Calculated properties

Q: What does PBEsol on HSE06 geometries give for the Pd(Si) defect in 4H-SiC (space group P6₃mc) (4H polytype, charge -1, spin 3/2, on the hexagonal site of Si, about C3v symmetry, nucleus: Si with 4 C at 1.83 to 1.90 Å, 3.09 Å from the atom with the most spin, mean of 6 alike) (remark: the isotropic part lacks core polarization)?
A: The isotropic ²⁹Si hyperfine coupling a is -1.24 MHz and the axial ²⁹Si hyperfine coupling b (A∥ = a + 2b) is -0.27 MHz.

Q: What does r²SCAN on HSE06 geometries give for the W(Si) defect in Si (charge -1, spin 1/2, about D2d symmetry, nucleus: Si with 4 Si at 2.35 to 2.36 Å, 5.95 Å from the atom with the most spin, mean of 4 alike) (remark: the isotropic part lacks core polarization)?
A: The isotropic ²⁹Si hyperfine coupling a is -2.50 MHz and the axial ²⁹Si hyperfine coupling b (A∥ = a + 2b) is -0.56 MHz.